Simulation summary

* ordered K0.5Na0.5CuSe [P-3m1]: DFT-HSE06 maximum phonon frequency at Γ (simulation cell) 207.9 cm⁻¹
* aluminum tantalate [I41md]: DFT-r2SCAN maximum phonon frequency at Γ (simulation cell) 891.1 cm⁻¹
* AuCuGaInSeTe3 [P1]: DFT-r2SCAN (remark: doubtful: this method may have relaxed the cell to another structure than the given one) maximum phonon frequency at Γ (simulation cell) 226.1 cm⁻¹
* ordered AlSb0.75As0.25 [Pm-3m]: DFT-HSE06 maximum phonon frequency at Γ (simulation cell) 236.4 cm⁻¹